Compound  System  Method  Remark  Dissociation energy at 0 K [eV]
gas-phase dissociation Co(CO)(NO)(NCMe)⁺ → Co(NO)(NCMe) + CO⁺  NCMe: acetonitrile  ωB97M-V//ωB97X-D3(BJ)  not checked against measurements; spin-contaminated  9.04
gas-phase dissociation HfMe(NMe2)⁺ → HfMe⁺ + NMe2  -  ωB97M-V//ωB97X-D3(BJ)  not checked against measurements; spin-contaminated  4.11
gas-phase dissociation AlMe2(vinyl)⁻ → AlMe(vinyl)⁻ + CH3  -  ωB97M-V//ωB97X-D3(BJ)  not checked against measurements; the ion is at best metastable  2.50
the gas-phase dissociation Hf(SH)4⁺ → Hf(SH)3⁺ + SH  -  ωB97M-V//ωB97X-D3(BJ)  not checked against measurements  1.88
gas-phase dissociation Ir(MeCp)(CO)⁺ → Ir(CO)⁺ + MeCp  -  ωB97M-V//ωB97X-D3(BJ)  not checked against measurements  4.88
the gas-phase dissociation SiMe2I⁻ → SiMeI⁻ + CH3  -  ωB97M-V//ωB97X-D3(BJ)  not checked against measurements  3.12
gas-phase dissociation ZrMe(OMe)⁺ → Zr(OMe)⁺ + CH3  -  ωB97M-V//ωB97X-D3(BJ)  not checked against measurements  2.93
loss of Cl⁻ from gaseous AuCl(PF3)⁻ to give Au(PF3)  -  ωB97M-V//ωB97X-D3(BJ)  not checked against measurements  1.92
the gas-phase dissociation CHFClI⁻ (in loosely held pieces) → CHFCl⁻ + I  -  ωB97M-V//ωB97X-D3(BJ)  not checked against measurements  2.18
gas-phase Cl-loss channel [AuCl(PF3)]⁺ → [Au(PF3)]⁺ + Cl  -  ωB97M-V//ωB97X-D3(BJ)  not checked against measurements  1.44
gas-phase dissociation iBu⁻ → Me2C=CH2 + H⁻  parent molecule: isobutyl radical  ωB97M-V//ωB97X-D3(BJ)  not checked against measurements  0.56
loss of neutral CO from Ir(CO)4⁻ to form Ir(CO)3⁻ in the gas phase  -  ωB97M-V//ωB97X-D3(BJ)  not checked against measurements  1.69